formula & space group & system & functional & remark & energy of formation [eV] \\
\hline
TaRh$_{6}$Pt$_{5}$ & #65 & neutral tantalum-on-platinum antisite defect ($\mathrm{Ta_{Pt}}$) (site 2 of 3), 36-atom cell, chemical potentials of the pure elements & r2SCAN meta-GGA & - & -1.28 \\
In$_{4}$GeS$_{3}$ & #139 & neutral vacant indium site ($\mathrm{Va_{In}}$) (next to 1 Ge and 5 S), 32-atom cell, chemical potentials of the pure elements & r2SCAN meta-GGA & - & 0.27 \\
ScVO4 & P2/c & neutral V vacancy, 48-atom cell, from the pure elements & mBEEF & doubtful: it includes the strain energy of another functional's geometry & 14.90 \\
ordered Mg$_{0.25}$Cd$_{0.5}$Zn$_{0.25}$Se & #111 & neutral vacant magnesium site ($\mathrm{Va_{Mg}}$), 32-atom cell, chemical potentials of the pure elements & mBEEF & doubtful: it includes the strain energy of another functional's geometry & 5.25 \\
Ba2SrAu & P4/mmm & neutral Au vacancy, 32-atom cell, from the pure elements & r2SCAN meta-GGA & doubtful & 1.71 \\
CeNi$_{2}$Si$_{2}$ & #139 & neutral vacant silicon site ($\mathrm{Va_{Si}}$), 25-atom cell, chemical potentials of the pure elements & DFT (PBEsol) & - & 3.30 \\
WCoNi$_{2}$ & #119 & neutral nickel-on-tungsten antisite defect ($\mathrm{Ni_{W}}$), 32-atom cell, chemical potentials of the pure elements & SevenNet-0 (machine-learned potential) & - & 0.72 \\
Hf$_{2}$Co$_{2}$Pt$_{2}$ZnAl & #115 & neutral hafnium-on-platinum antisite defect ($\mathrm{Hf_{Pt}}$), 32-atom cell, chemical potentials of the pure elements & r2SCAN meta-GGA & doubtful & 4.21 \\
Pb$_{2}$CdSe$_{2}$Te & #164 & neutral tellurium-on-lead antisite defect ($\mathrm{Te_{Pb}}$), 24-atom cell, chemical potentials of the pure elements & vdW-DF-cx & doubtful: it includes the strain energy of another functional's geometry & 1.65 \\
Nb$_{2}$Se$_{9}$ & #15 & neutral vacant selenium site ($\mathrm{Va_{Se}}$) (site 2 of 5), supercell size: 44 atoms, chemical potential limit: Se-rich & PET-OMAD-S+D3(BJ) (machine-learned potential) & - & 0.59 \\
Sn$_{8}$Si$_{7}$C & #1 & neutral vacant silicon site ($\mathrm{Va_{Si}}$) (site 3 of 7), 32-atom cell, chemical potentials of the pure elements & vdW-DF3-opt1 & doubtful: it includes the strain energy of another functional's geometry & -0.12 \\
V$_{3}$Cr$_{2}$Al$_{2}$ & #166 & neutral vacant chromium site ($\mathrm{Va_{Cr}}$), 28-atom cell, chemical potentials of the pure elements & GAM & doubtful: it includes the strain energy of another functional's geometry & 3.24 \\
ordered BeSe$_{0.5}$Te$_{0.5}$ & #115 & neutral vacant selenium site ($\mathrm{Va_{Se}}$), 32-atom cell, chemical potentials of the pure elements & r2SCAN meta-GGA & - & 5.32 \\
Co$_{2}$Pt$_{2}$Ni$_{3}$ & #12 & neutral interstitial carbon ($\mathrm{C_{i}}$), 28-atom cell, chemical potentials of the pure elements & PET-OMat-S (machine-learned potential) & - & 1.19 \\
LaScCu4 & P6/mmm & neutral H interstitial, 24-atom cell, from the pure elements & BEEF-vdW & doubtful: it includes the strain energy of another functional's geometry & -0.09 \\
Li2ClBr & P-4m2 & neutral Br-on-Cl antisite, 32-atom cell, from the pure elements & DFT (PBEsol) & - & 0.40 \\
La$_{3}$Se$_{2}$S & #164 & neutral selenium self-interstitial ($\mathrm{Se_{i}}$), 24-atom cell, chemical potentials of the pure elements & MACE-MPA-0 (machine-learned potential) & - & 0.82 \\
Ge2STe & Cc & neutral O interstitial, 32-atom cell, from the pure elements & MS1 & doubtful: it includes the strain energy of another functional's geometry & -0.78 \\
Y$_{2}$Rh$_{3}$Cu & #166 & neutral vacant copper site ($\mathrm{Va_{Cu}}$), 24-atom cell, chemical potentials of the pure elements & rev-vdW-DF2 & doubtful: it includes the strain energy of another functional's geometry & 1.96 \\
Pd2Cu3 & C2/m & neutral Cu vacancy (site 2 of 2), 30-atom cell, Cu-rich & SevenNet-l3i5 (machine-learned potential) & - & 1.11 \\
TiNbCSn & #164 & neutral titanium-on-niobium antisite defect ($\mathrm{Ti_{Nb}}$), 32-atom cell, chemical potentials of the pure elements & OFR2 & doubtful: it includes the strain energy of another functional's geometry & -0.68 \\
Sr$_{4}$Ga$_{3}$Ge & #25 & neutral interstitial oxygen ($\mathrm{O_{i}}$), 32-atom cell, chemical potentials of the pure elements & DFT (PBEsol) & - & -4.34 \\
LiH3Se2O6 & Pc & neutral O vacancy (site 4 of 6), 48-atom cell, from the pure elements & SevenNet-l3i5 (machine-learned potential) & - & 2.85 \\
HfSn$_{3}$S$_{5}$Se$_{3}$ & #6 & neutral selenium-on-sulfur antisite defect ($\mathrm{Se_{S}}$) (site 5 of 5), 36-atom cell, chemical potentials of the pure elements & PET-OMat-S (machine-learned potential) & doubtful: it includes the strain energy of another functional's geometry & 0.15 \\